Computed values

Formula, Symmetry, Case, Functional, Result
Al3Ge2NiY3, P-62m, -, PBEsol+DMFT, max. long-lived d moment (PM state) 0.082 Bohr magnetons; largest instantaneous d-shell magnetic moment 1.006 Bohr magnetons; quasiparticle mass renormalization 1.067
Sc2ZnAl, P4/mmm, "Y substituting for Sc, 6.25% Y", GGA-PBEsol, D(E) averaged from about 0.4 eV below to about 0.4 eV above EF 0.633 states/eV per atom